DFT results

Crystal, Case, Method, Remark, Isotropic ³¹P hyperfine coupling constant [MHz], Axial hyperfine parameter b of phosphorus-31 (with A∥ = a + 2b) [MHz]
zinc-blende GaP, "substitutional lithium impurity at the gallium site (Li_Ga), charge -1, spin 1/2, about C3v symmetry, nucleus: P with 3 Ga at 2.34 Å and 1 Li at 2.54 Å, with the most spin", DD-PBE0 on HSE06 geometries, the isotropic part lacks core polarization, 97.4, 129
hafnon (HfSiO₄), "hydrogen in an interstitial position complexed with a substitutional phosphorus impurity at the silicon site (Hᵢ–P_Si), charge -1, spin 1/2, about C1 symmetry, nucleus: P with 1 H at 1.40 Å and 4 O at 1.69 to 1.78 Å, part of the defect and with the most spin", PBEsol on HSE06 geometries, this charge is never the stable one; the isotropic part lacks core polarization; in a test radical the isotropic part was over 25% off the all-electron value, 2131, 116